Task: estimate the HSE06+D3(BJ) result for V<sub>Zr</sub>[0] (site 2 of 2) in zirconium selenide ZrSe<sub>2</sub> [P6<sub>3</sub>/mmc] (36-atom cell, Se-rich) (remark: doubtful: it includes the strain energy of another functional's geometry).
Answer: E<sub>f</sub> 1.11 eV

Q: What does DFT (r2SCAN) give for V<sub>O</sub>[0] (site 5 of 8) in Cd<sub>3</sub>Ga<sub>2</sub>GeO<sub>8</sub> [Cm] (28-atom cell, from the pure elements)?
A: The E<sub>f</sub> is 3.02 eV.